Calculated properties

## Ba<sub>2</sub>CuO<sub>2</sub>F<sub>2</sub> (#139)
SevenNet-l3i5 (machine-learned potential) results
shear modulus (Hill average): 35.89 GPa
Young's modulus (Hill average): 93.00 GPa
elastic constant C11: 139.7 GPa
elastic constant C12: 59.42 GPa
elastic constant C13: 42.20 GPa
elastic constant C33: 120.4 GPa

## LaSi<sub>3</sub> (#221)
GGA-PBEsol results
bulk modulus: 85 GPa